Simulation summary

La2CuInS5 (lanthanum copper indium sulfide) [#62] / r²SCAN / density: 5.26 g cm⁻³ / E_hull (compound itself excluded from the hull): -12 meV atom⁻¹ / cohesive energy E_c: 4.91 eV/atom
Ho-Tl compound Ho3Tl5 [#63] / r²SCAN / density: 12.05 g cm⁻³ / E_hull (compound itself excluded from the hull): -10 meV atom⁻¹ / DOS at E_F: 0.48 per eV per atom
Mg7NiIn8F40 (magnesium nickel indium fluoride) [#2] / r²SCAN / density: 4.32 g cm⁻³ / E_hull (compound itself excluded from the hull): 23 meV atom⁻¹ / cohesive energy E_c: 4.41 eV/atom
Bi3Cd5O12 (bismuth cadmium oxide) [#189] / r²SCAN / density: 8.54 g cm⁻³ / cohesive energy E_c: 3.41 eV/atom / DOS at E_F: 0.10 per eV per atom